PBEsol run on Ta₉Sn₂Pb in C2/m, (100) in-plane biaxial strain of -2.4% (remark: doubtful: the result may have an error that comes from the set-up or the analysis) finished: relative change in the (100) interplanar spacing = 4.159 %